1. tungsten disilicide [I4/mmm, No. 139], C diffusing interstitially, at the highest-energy saddle point for 3D diffusion, C coordinated by 4 Si and 4 W: DFT-r2SCAN QTAIM atomic charge q(C) -2.52 e, volume of the C atom's Bader basin 12.2 Å3
2. clean (100) surface of TiN, C atom (in CH3; bonded to 3 H, and to Ti of the surface) of the adsorbed product of the step AlMe2Cl → AlMeCl* + Me*, coverage = 0.86/nm2: r2SCAN on r2SCAN+rVV10 geometries (remark: the program warned about the relaxation's electronic state; the product may have lower forms) initial-state Bader charge of C (no core hole) -0.32 e, atoms-in-molecules (AIM) charge on C with the core vacancy present and its charge counted -1.21 e, screening electrons gained by the adsorbate with the core hole (Bader count, which overstates charge transfer) 0.58
3. clean (110) surface of GaAs, C atom (bonded to H and 2 C; C-C 1.38 to 1.41 Å) of intact adsorbed Pt(MeCp)Me3, coverage = 0.74/nm2: r2SCAN on r2SCAN+rVV10 geometries (remark: partly dissociated, with a bond stretched by over 18%) initial-state Bader charge of C (no core hole) 0.02 e, atoms-in-molecules (AIM) charge on C with the core vacancy present and its charge counted -1.24 e, screening electrons gained by the adsorbate with the core hole (Bader count, which overstates charge transfer) 0.25
4. fluorinated monoclinic HfO2(-111) surface (18.3 F/nm²), C atom (bonded to 3 H and C; one of 3 alike) of intact adsorbed dicobalt hexacarbonyl tert-butylacetylene, coverage = 0.76/nm2: r2SCAN on r2SCAN+rVV10 geometries (remark: the surface is metastable, as it has a lower form; a bond of the surface opens) initial-state Bader charge of C (no core hole) 0.03 e, max–min spread in initial-state C 1s chemical shifts among like atoms 0.24 eV
5. bare C54-TiSi2(001), C atom (in C2H6ClSi; bonded to 3 H and Si; one of 2 alike) of reacted SiMe2Cl2 (split into C2H6ClSi (on Si and Ti) and Cl (on Ti)), coverage 0.64 per nm²: r2SCAN on r2SCAN+rVV10 geometries (remark: the thin slab distorts; the surface is metastable, as it has a lower form; other products may be lower) initial-state Bader charge of C (no core hole) -0.77 e, atoms-in-molecules (AIM) charge on C with the core vacancy present and its charge counted -1.43 e, screening electrons gained by the adsorbate with the core hole (Bader count, which overstates charge transfer) 0.57, max–min spread in initial-state C 1s chemical shifts among like atoms 0.17 eV
6. bare Ru(0001) surface, C atom (bonded to 2 H, N and C; C-N 1.47 Å, C-C 1.53 Å; one of 3 alike) of intact adsorbed Zr(NEtMe)4, coverage = 0.63/nm2: r2SCAN on r2SCAN+rVV10 geometries initial-state Bader charge of C (no core hole) 0.33 e, atoms-in-molecules (AIM) charge on C with the core vacancy present and its charge counted -0.75 e, screening electrons gained by the adsorbate with the core hole (Bader count, which overstates charge transfer) 0.57, max–min spread in initial-state C 1s chemical shifts among like atoms 0.07 eV
7. amorphous Ta2O5 with 4.7 OH groups/nm², C atom (in C6H18N3Zr; bonded to 3 H and N; one of 6 alike) of the adsorbed product of the step O-H* + Zr(NMe2)4 → O-Zr(NMe2)3* + HNMe2, coverage = 0.79/nm2: r2SCAN on r2SCAN+rVV10 geometries (remark: one small patch, and a learned potential made the glass; the surface is metastable, as it has a lower form; the product may have lower forms) initial-state Bader charge of C (no core hole) 0.32 e, atoms-in-molecules (AIM) charge on C with the core vacancy present and its charge counted -0.76 e, screening electrons gained by the adsorbate with the core hole (Bader count, which overstates charge transfer) 0.10, max–min spread in initial-state C 1s chemical shifts among like atoms 0.29 eV
8. bare Pt(111), C atom (in C6H14NSi; bonded to H, N and 2 C; one of 2 alike) of reacted SiH3(NiPr2) (split into C6H14NSi (on Pt) and 3 × H (on Pt)), coverage 0.94 per nm²: r2SCAN on r2SCAN+rVV10 geometries (remark: other products may be lower) initial-state Bader charge of C (no core hole) 0.38 e, max–min spread in initial-state C 1s chemical shifts among like atoms 0.06 eV
9. bare anatase TiO2(101), C atom (bonded to 3 H and S) of intact adsorbed MeSH, coverage 0.86 per nm²: r2SCAN on r2SCAN+rVV10 geometries initial-state Bader charge of C (no core hole) -0.13 e, atoms-in-molecules (AIM) charge on C with the core vacancy present and its charge counted -1.14 e, screening electrons gained by the adsorbate with the core hole (Bader count, which overstates charge transfer) 0.13
10. pristine β-Si3N4(0001), C atom (in C2F2; bonded to C and F, and to Si of the surface) of reacted hexafluorobutadiene (split into C2F3 (on N and Si), C2F2 (on N and Si) and F (on Si)), coverage = 0.67/nm2: r2SCAN on r2SCAN+rVV10 geometries (remark: the surface is metastable, as it has a lower form; other products may be lower) initial-state Bader charge of C (no core hole) 0.12 e, atoms-in-molecules (AIM) charge on C with the core vacancy present and its charge counted -0.77 e, screening electrons gained by the adsorbate with the core hole (Bader count, which overstates charge transfer) 0.46
11. bare β-Ga2O3(010), C atom (bonded to H and 2 C) of intact adsorbed hexafluoroacetylacetone (enol), coverage 0.73 per nm²: r2SCAN on r2SCAN+rVV10 geometries (remark: the surface is metastable, as it has a lower form; at best metastable, as a reacted form is lower; a bond of the surface opens) initial-state Bader charge of C (no core hole) 0.19 e, atoms-in-molecules (AIM) charge on C with the core vacancy present and its charge counted -1.16 e, screening electrons gained by the adsorbate with the core hole (Bader count, which overstates charge transfer) 0.26
12. (101) surface of α-cristobalite SiO2 with a single-silanol density of 4.9 nm⁻², C atom (in C4H10InO3; bonded to 3 H and C; one of 2 alike) of the adsorbed product of the step O-InEt2* + O3 → O-InEt(OOOEt)* (earlier: InEt3 binds at O-H and loses Et as C2H6), coverage = 0.61/nm2: r2SCAN on r2SCAN+rVV10 geometries (remark: the product may have lower forms) initial-state Bader charge of C (no core hole) 0.05 e, atoms-in-molecules (AIM) charge on C with the core vacancy present and its charge counted -1.09 e, screening electrons gained by the adsorbate with the core hole (Bader count, which overstates charge transfer) 0.08
13. amorphous Al2O3 with 7.2 OH per nm², C atom (bonded to N and 3 C) of intact adsorbed Ta(NtBu)(NEt2)3, coverage 0.45 per nm²: r2SCAN on r2SCAN+rVV10 geometries (remark: one small patch, and a learned potential made the glass; the surface is metastable, as it has a lower form; at best metastable, as a reacted form is lower) initial-state Bader charge of C (no core hole) 0.46 e, atoms-in-molecules (AIM) charge on C with the core vacancy present and its charge counted -0.65 e, screening electrons gained by the adsorbate with the core hole (Bader count, which overstates charge transfer) 0.07
14. clean (111) surface of Cu2O, C atom (in C5H8N2; bonded to H, C and N; one of 2 alike) of reacted 1,3-dimethylimidazol-2-ylidene (turned into C5H8N2O (with O from the slab, with no bond to the surface)), coverage = 0.81/nm2: r2SCAN on r2SCAN+rVV10 geometries (remark: another termination may be more stable; the surface is metastable, as it has a lower form; includes a rearrangement of the slab; other products may be lower) initial-state Bader charge of C (no core hole) 0.36 e
15. bare (001) surface of monoclinic ZrO2, C atom (in C2H5O; bonded to 3 H and C) of reacted EtOH (split into C2H5O (on Zr) and H (on O)), coverage = 0.93/nm2: r2SCAN on r2SCAN+rVV10 geometries (remark: the surface is metastable, as it has a lower form; other products may be lower) initial-state Bader charge of C (no core hole) 0.00 e, atoms-in-molecules (AIM) charge on C with the core vacancy present and its charge counted -1.12 e, screening electrons gained by the adsorbate with the core hole (Bader count, which overstates charge transfer) 0.13
16. bare Ta(110), C atom (in C6H18N3Ti; bonded to 3 H and N; C-N 1.44 Å) of the adsorbed product of the step Ti(NMe2)4 → Ti(NMe2)3* + NMe2*, coverage 0.81 per nm²: r2SCAN on r2SCAN+rVV10 geometries (remark: the product may have lower forms; the hole is probably overscreened in this small cell) atoms-in-molecules (AIM) charge on C with the core vacancy present and its charge counted -0.75 e, screening electrons gained by the adsorbate with the core hole (Bader count, which overstates charge transfer) 0.67
17. bare Al(111) surface, C atom (in CH3; bonded to 3 H, and to Al of the surface) of the adsorbed product of the step GaMe3 → GaMe2* + Me*, coverage = 0.91/nm2: r2SCAN on r2SCAN+rVV10 geometries (remark: the product may have lower forms) initial-state Bader charge of C (no core hole) -0.74 e, atoms-in-molecules (AIM) charge on C with the core vacancy present and its charge counted -1.35 e, screening electrons gained by the adsorbate with the core hole (Bader count, which overstates charge transfer) 0.51
18. 0.5 ML O(3-fold hollow)/Mo(110)-(2×1), C atom (bonded to 2 F, and to 2 Mo of the surface) of intact adsorbed CF2, coverage = 0.89/nm2: r2SCAN on r2SCAN+rVV10 geometries initial-state Bader charge of C (no core hole) 0.61 e, atoms-in-molecules (AIM) charge on C with the core vacancy present and its charge counted 0.08 e, screening electrons gained by the adsorbate with the core hole (Bader count, which overstates charge transfer) 0.98